DFT results

According to DFT (LDA), Mg-substituted ZnS in the zinc blende structure, with a Mg cation site fraction of 25% (unstressed, disorder represented by a single Zn36Mg12S48 quasirandom cell) (remark: not checked against measurements) has an E − Ewz of -0.8 meV per formula unit.
According to HSE06 on r²SCAN+rVV10 geometries, layered hexagonal GaN alloyed with Sr and Ge (8.33% and 8.33% of the cation sublattice, respectively), flat layers imposed (unstressed, disorder represented by a single Ga40Sr4Ge4N48 quasirandom cell) (remark: not checked against measurements) has an E − Ewz of 461.4 meV per formula unit.
At the DFT (LDA) level, layered hexagonal (held flat) AlN with Mg on 12.5% of the cation sites and Hf on 12.5% of the cation sites, with the dopants confined to every second basal plane (Al36Mg6Hf6N48 cell at its equilibrium lattice parameters) (remark: not checked against measurements) shows an E − Ewz of 102.5 meV per formula unit.
According to r²SCAN+rVV10, Mg-substituted ZnS in the zinc blende structure, with a Mg cation site fraction of 16.7% (unstressed, disorder represented by a single Zn40Mg8S48 quasirandom cell) (remark: not checked against measurements) has an E − Ewz of -2.7 meV per formula unit.
At the HSE06 on r²SCAN+rVV10 geometries level, B3-type GaN with cation-site occupancies of 12.5% Zn and 12.5% Sn (unstressed, disorder represented by a single Ga36Zn6Sn6N48 quasirandom cell) (remark: not checked against measurements) shows an E − Ewz of -6.9 meV per formula unit.
According to DFT (LDA), vacancy-compensated layered hexagonal AlN (buckling fixed at zero, 6.25 cation% Ca, 2.08% of N sites vacant) (unstressed, disorder represented by a single Al45Ca3N47 quasirandom cell) (remark: not checked against measurements) has an E − Ewz of 142.8 meV per formula unit.
At the r²SCAN+rVV10 level, Ca+Sn co-substituted rocksalt GaN (cation-site fractions: 25% Ca, 25% Sn) (unstressed, disorder represented by a single Ga24Ca12Sn12N48 quasirandom cell) (remark: this method missed its lab check) shows an E − Ewz of 242.8 meV per formula unit.
According to DFT-PBEsol, Cd-substituted ZnS in the zinc blende structure, with a Cd cation site fraction of 50% (unstressed, disorder represented by a single Zn24Cd24S48 quasirandom cell) (remark: not checked against measurements) has an E − Ewz of -3.9 meV per formula unit.
At the r²SCAN+rVV10 level, planar-constrained hexagonal h-ZnO doped with La on 4.17% of cation sites and charge-balanced by 2.08% cation vacancies (unstressed, disorder represented by a single Zn45La2O48 quasirandom cell) (remark: not checked against measurements) shows an E − Ewz of 116.1 meV per formula unit.
According to DFT-r2SCAN, layered hexagonal GaN alloyed with Li and Si (2.08% and 4.17% of the cation sublattice, respectively), flat layers imposed (unstressed, disorder represented by a single Ga45Si2LiN48 quasirandom cell) (remark: not checked against measurements) has an E − Ewz of 477.1 meV per formula unit.
According to DFT-r2SCAN, layered hexagonal AlN alloyed with Ga and Lu (12.5% and 12.5% of the cation sublattice, respectively), flat layers imposed (unstressed, disorder represented by a single Al36Ga6Lu6N48 quasirandom cell) (remark: not checked against measurements) has an E − Ewz of 239.8 meV per formula unit.
At the DFT-PBEsol level, Zn+Hf co-substituted rocksalt Al0.67Sc0.33N (cation-site fractions: 8.33% Zn, 8.33% Hf) (unstressed, disorder represented by a single Al24Sc16Hf4Zn4N48 quasirandom cell) (remark: the same calculation in r2SCAN+rVV10 missed its lab check) shows an E − Ewz of -7.7 meV per formula unit.